near-interface oxygen vacancy in a-SiO2/a-InGaZnO4, structural model 2, 1.8 Å into the amorphous SiO2 from interface 2, total charge +1, reaction: H in the O vacancy → the vacancy + H on a nearby anion by r²SCAN + harmonic transition-state theory (remark: one path at one site in one model; only H's modes are counted; no tunnelling; not checked against measurements) -> kinetic isotope effect on the forward rate, hydrogen over deuterium (at 125 °C) 2.5, kinetic isotope effect on the forward rate, hydrogen over deuterium (at 400 °C) 1.9, kinetic isotope effect on the reverse rate, hydrogen over deuterium (at 125 °C) 4.9, kinetic isotope effect on the reverse rate, hydrogen over deuterium (at 400 °C) 2.7
a Si dangling bond (backed by two C and one N) near the interface of nitrided SiO2 on 4H-SiC(11-20), 0.6 Å into the 4H-SiC from interface 1, total charge +1, reaction: Si-H + H on an anion → bare Si + H2 by r²SCAN + harmonic transition-state theory (remark: one path at one site in one model; only H's modes are counted; no tunnelling; the same calculation in HSE06 missed its lab check) -> kinetic isotope effect on the forward rate, hydrogen over deuterium (at 125 °C) 4.5, kinetic isotope effect on the forward rate, hydrogen over deuterium (at 400 °C) 2.5, kinetic isotope effect on the reverse rate, hydrogen over deuterium (at 125 °C) 1.8, kinetic isotope effect on the reverse rate, hydrogen over deuterium (at 400 °C) 1.9
O vacancy near the interface of nitrided SiO2 on Si(001), 1.2 Å into the amorphous SiO2 from interface 1, total charge 0, reaction: Si-Si + H2 → Si-H + H-Si by r²SCAN + harmonic transition-state theory (remark: one path at one site in one model; only H's modes are counted; no tunnelling; not checked against measurements) -> kinetic isotope effect on the forward rate, hydrogen over deuterium (at 125 °C) 1.6, kinetic isotope effect on the forward rate, hydrogen over deuterium (at 400 °C) 1.8, kinetic isotope effect on the reverse rate, hydrogen over deuterium (at 125 °C) 2.5, kinetic isotope effect on the reverse rate, hydrogen over deuterium (at 400 °C) 1.9
three-coordinated Si bonded to one Ge, one O and one Si near the interface of HfO2/SiO2 on Si0.75Ge0.25(001) biaxially strained to Si, 0.6 Å into the Si0.75Ge0.25 from interface 1, the upper (001) face of Si0.75Ge0.25 against SiO2, total charge 0, reaction: Si-H + HF → Si-F + H2 by r²SCAN + harmonic transition-state theory (remark: one path at one site in one model; only H's modes are counted; no tunnelling; not checked against measurements) -> kinetic isotope effect on the forward rate, hydrogen over deuterium (at 125 °C) 2.1, kinetic isotope effect on the forward rate, hydrogen over deuterium (at 400 °C) 1.7, kinetic isotope effect on the reverse rate, hydrogen over deuterium (at 125 °C) 1.2, kinetic isotope effect on the reverse rate, hydrogen over deuterium (at 400 °C) 1.5
Si DB (Si_3 back-bonded) near SiO2/Si0.75Ge0.25(001), with Si0.75Ge0.25 strained to Si, 0.8 Å into the Si0.75Ge0.25 from interface 2, total charge 0, reaction: Si-H → bare Si + H in a nearby bond by r²SCAN + harmonic transition-state theory (remark: one path at one site in one model; only H's modes are counted; no tunnelling; the same calculation in HSE06 missed its lab check) -> kinetic isotope effect on the forward rate, hydrogen over deuterium (at 125 °C) 2.0, kinetic isotope effect on the forward rate, hydrogen over deuterium (at 400 °C) 1.7
an N vacancy near the interface of Si3N4 on the polar faces of GaN, 1.4 Å into the GaN from interface 1, the Ga face, (0001), of GaN against Si3N4, total charge +2, reaction: H in the N vacancy → the vacancy + H on a nearby anion by r²SCAN + harmonic transition-state theory (remark: one path at one site in one model; only H's modes are counted; no tunnelling; not checked against measurements) -> kinetic isotope effect on the forward rate, hydrogen over deuterium (at 125 °C) 1.1, kinetic isotope effect on the forward rate, hydrogen over deuterium (at 400 °C) 1.2, kinetic isotope effect on the reverse rate, hydrogen over deuterium (at 125 °C) 4.4, kinetic isotope effect on the reverse rate, hydrogen over deuterium (at 400 °C) 2.5
O vacancy close to the interface between Al2O3 and the cation-terminated (001) surface of In0.5Ga0.5As, 5.8 Å into the amorphous Al2O3 from interface 1, the upper cation-terminated (001) face of In0.5Ga0.5As against Al2O3, total charge +2, reaction: H in the O vacancy + H on a nearby anion → the vacancy + H2 by r²SCAN + harmonic transition-state theory (remark: one path at one site in one model; only H's modes are counted, with one too many at the saddle; no tunnelling; not checked against measurements) -> kinetic isotope effect on the forward rate, hydrogen over deuterium (at 125 °C) 1.2, kinetic isotope effect on the forward rate, hydrogen over deuterium (at 400 °C) 1.0
O vacancy near the interface of amorphous Al2O3 on bixbyite In2O3(001), 2.5 Å into the bixbyite In2O3 from interface 2, total charge 0, reaction: the O vacancy + H2 → 2 H on its cations by r²SCAN + harmonic transition-state theory (remark: one path at one site in one model; only H's modes are counted; no tunnelling; not checked against measurements) -> kinetic isotope effect on the forward rate, hydrogen over deuterium (at 125 °C) 4.1, kinetic isotope effect on the forward rate, hydrogen over deuterium (at 400 °C) 2.6, kinetic isotope effect on the reverse rate, hydrogen over deuterium (at 125 °C) 1.9, kinetic isotope effect on the reverse rate, hydrogen over deuterium (at 400 °C) 1.6